DFT results

| Formula | Symmetry | Theory | Remark | Result |
|---|---|---|---|---|
| Mg₂CoZn₃ | R-3m, #166 | r2SCAN meta-GGA | - | DOS within ~0.4 eV of E_F 0.444 states/eV per atom |
| MgPtZnIn | F-43m, #216 | DFT (PBEsol) | doubtful: the cell is unstable against strain in DFT | stiffness matrix element C11 91.41 GPa; stiffness matrix element C12 110.8 GPa; stiffness matrix element C44 56.21 GPa |
| Pb₃Sn₂CdTe₆ | C2/m, #12 | r2SCAN meta-GGA | without LO-TO splitting | highest-frequency Γ mode without LO–TO splitting 112 1/cm |
| FrCsBaSrF6 | F-43m | AM05 | - | calculated band gap 5.74 eV |
| LiBaAgVSe₄ | I-4, #82 | HSE06 hybrid DFT | - | volume 26.4 Å3/atom |
| Ta₂GaC | R3m, #160 | HSE06 hybrid DFT | - | volume 14.1 Å3/atom |
| ordered IrAl₀.₅Ga₀.₅ | Fm-3m, #225 | DFT (PBEsol) | - | volume 13.6 Å3/atom |
| SrZnW₂O₈ | I-4, #82 | r2SCAN meta-GGA | - | density 7.051 g/cm³; average nearest-neighbor distance 1.893 Å; lattice parameter along the a axis 5.234 Å; lattice constant c 11.15 Å; average Zn-site bond length (8 nearest neighbors) 2.365 Å |